BiGe$_3$La$_2$Pd$_4$ [P$\bar{4}$m2, No. 115]
functional: r2SCAN
computed energy gap: 0.00 eV

Zr2Pd9Au [P4/mmm]
functional: r2SCAN
mean atomic volume: 15.9 Å³ per atom

CoAu3Al6 [P3m1]
functional: r2SCAN
interband imaginary permittivity ε″ at 3 eV: 20
interband imaginary permittivity ε″ at 5 eV: 7.8

Ca2ScRh4Sb3 [P-4m2]
functional: r2SCAN
remark: metallic, and in good metals electrons carry most of the heat
B/G ratio: 3.42
longitudinal sound velocity: 4.60 km s⁻¹
transverse elastic wave velocity v$_t$: 2.11 km s⁻¹
average sound velocity: 2.38 km s⁻¹
characteristic Debye temperature Θ: 257 K
minimum lattice thermal conductivity: 0.65 W/(m K)

Cu$_4$O$_9$P$_2$ [P$\bar{1}$, No. 2]
functional: r2SCAN+U
average Bader charge of Cu: 1.30 e
average Bader charge of P: 3.87 e
average Bader charge of O: -1.44 e

Ir4PdB4 [P-1]
functional: r2SCAN
stiffness matrix element C$_{45}$: 13.0 GPa
stiffness matrix element C$_{46}$: -3.5 GPa
stiffness matrix element C$_{56}$: 37.9 GPa

CLa$_4$STe$_2$ [P2/m, No. 10]
functional: r2SCAN+rVV10
electronic density of states N(E$_F$) with SO coupling: 0.37 per eV per atom

GeHO$_5$P [P2$_1$/c, No. 14]
functional: r2SCAN
formation enthalpy: -1.93 eV atom⁻¹

AsNi$_3$S [Pmc2$_1$, No. 26]
functional: r2SCAN
interband imaginary permittivity ε″ at 3 eV: 11
interband imaginary permittivity ε″ at 5 eV: 4.6

C$_{14}$H$_{20}$ClN [P2$_1$, No. 4]
functional: r2SCAN+rVV10
m$_e$* (DOS): 7.9 m0
conduction-band effective DOS at room temperature: 5.6e+20 cm⁻³
gap to the next-higher conduction band: 0.00 eV
valence-band hole effective mass: 2.8 m0
hole DOS mass m$_{dh}$: 3.1 m0
N$_v$ at room temperature: 1.4e+20 cm⁻³

Au$_4$Cu$_5$ [I4/mmm, No. 139]
functional: r2SCAN
D(E$_F$): 0.26 per eV per atom

KS$_5$Ta [P2$_1$/c, No. 14]
functional: r2SCAN
stiffness matrix element C$_{44}$: 9.5 GPa
stiffness matrix element C$_{55}$: 6.9 GPa
stiffness matrix element C$_{66}$: 8.2 GPa
stiffness matrix element C$_{15}$: -2.1 GPa
stiffness matrix element C$_{25}$: -2.0 GPa
stiffness matrix element C$_{35}$: -2.1 GPa

MnO$_9$Sb$_2$Sr$_3$ [P$\bar{3}$m1, No. 164]
functional: r2SCAN+U
mean Bader atomic volume of strontium: 16.6 Å3
mean Bader atomic volume of manganese: 8.6 Å3
mean Bader atomic volume of antimony: 8.6 Å3
mean Bader atomic volume of oxygen: 13.5 Å3

Ir$_2$ScSi$_2$ [P4/nmm, No. 129]
functional: r2SCAN
D(E$_F$): 0.44 per eV per atom

Cs$_2$FeI$_4$ [P2$_1$/m, No. 11]
functional: r2SCAN+U+rVV10
unsigned on-site spin magnetic moment (Fe, w/ SOC): 3.57 μ_B

B$_2$Li$_2$O$_6$Sn [P$\bar{3}$, No. 147]
functional: r2SCAN+rVV10
nearest-neighbour bond length d(B–O): 1.37 Å
nearest-neighbour bond length d(Li–O): 1.90 Å
nearest-neighbour bond length d(Sn–O): 2.06 Å

AmCl$_6$K$_2$ [P2$_1$/c, No. 14]
functional: r2SCAN+rVV10
average Bader charge of K: 0.87 e
average Bader charge of Am: 2.13 e
average Bader charge of Cl: -0.64 e

NaSe$_8$V$_5$ [Cm, No. 8]
functional: r2SCAN
hole eff. mass (15° from [10$\bar{1}$]): 3.8 m0
hole effective mass along b: 5.1 m0
hole eff. mass (26° from [101]): 12 m0

CoFe$_6$ [R$\bar{3}$, No. 148]
functional: r2SCAN
orbital-resolved DOS at E$_F$ for Fe 3d (eV⁻¹ per Fe atom): 0.61
orbital-resolved DOS at E$_F$ for Co 3d (eV⁻¹ per Co atom): 0.29

FeO$_6$SnW [C2/c, No. 15]
functional: r2SCAN+U
average Bader charge of Fe: 1.54 e
average Bader charge of Sn: 2.66 e
average Bader charge of W: 3.19 e
average Bader charge of O: -1.23 e

Fr$_3$O$_4$Pt$_2$ [Cmcm, No. 63]
functional: r2SCAN
net spin moment: 0.00 μ_B/atom

BaLa$_4$Mg$_5$ [P4/mmm, No. 123]
functional: r2SCAN
nearest-neighbour bond length d(La–Mg): 3.44 Å
nearest-neighbour bond length d(Ba–Mg): 3.77 Å

Tl2MnI5 [P1]
functional: r2SCAN+U+rVV10
thallium 6s occupation number per atom: 1.9
occupied Tl 6s band centre relative to E$_F$: -4.45 eV
thallium 6p occupation number per atom: 1.0
manganese 3d occupation number per atom: 5.3
occupied Mn 3d band centre relative to E$_F$: -4.19 eV
iodine 5p occupation number per atom: 5.3

BrClHg$_2$Se [C2/m, No. 12]
functional: r2SCAN+rVV10
mean atomic volume: 29.4 Å³ per atom

Cu2HfTeSeS [C2/m]
functional: r2SCAN
CBM effective mass: 0.82 m0

ThTcAl [Pnma]
functional: r2SCAN
aluminum 3p occupation number per atom: 1.9
occupied Al 3p band centre relative to E$_F$: -2.35 eV

Au$_5$InY$_4$ [P4/mmm, No. 123]
functional: r2SCAN
interband imaginary permittivity ε″ at 0.5 eV: 76
interband imaginary permittivity ε″ at 0.75 eV: 55
interband imaginary permittivity ε″ at 1 eV: 31
interband imaginary permittivity ε″ at 1.25 eV: 26
interband imaginary permittivity ε″ at 1.5 eV: 17
interband imaginary permittivity ε″ at 2 eV: 12

AgPdPtSc [Pmmm, No. 47]
functional: r2SCAN
orbital-resolved DOS at E$_F$ for Sc 3d (eV⁻¹ per Sc atom): 0.12
orbital-resolved DOS at E$_F$ for Pd 4d (eV⁻¹ per Pd atom): 0.029
orbital-resolved DOS at E$_F$ for Pt 5d (eV⁻¹ per Pt atom): 0.065
orbital-resolved DOS at E$_F$ for Ag 4d (eV⁻¹ per Ag atom): 0.039

Ga$_3$IrNi$_4$Y$_2$ [P$\bar{4}$m2, No. 115]
functional: r2SCAN
average Bader charge of Y: 1.76 e
average Bader charge of Ni: -0.55 e
average Bader charge of Ir: -1.07 e
average Bader charge of Ga: -0.08 e

Ge$_3$Ir$_5$La$_2$ [Ibam, No. 72]
functional: r2SCAN
D(E$_F$): 0.56 per eV per atom

Fe$_2$InTh$_2$ [Cmmm, No. 65]
functional: r2SCAN
Fe–Fe nearest-neighbor distance: 2.43 Å
nearest-neighbour bond length d(Fe–In): 2.93 Å
nearest-neighbour bond length d(Th–Fe): 2.98 Å

CScSeZr [P6$_3$mc, No. 186]
functional: r2SCAN
average Bader charge of Sc: 1.68 e
average Bader charge of Zr: 1.86 e
average Bader charge of C: -2.22 e
average Bader charge of Se: -1.32 e